Simulation summary

* SSeSn2 (P4/mmm, no. 123): PET-MAD-S 1.6 (machine-learned potential) (remark: doubtful: the cell and its end members may not have kept one structure) formation energy referenced to the Fm-3m phases of SnSe and SnS 12.95 meV per atom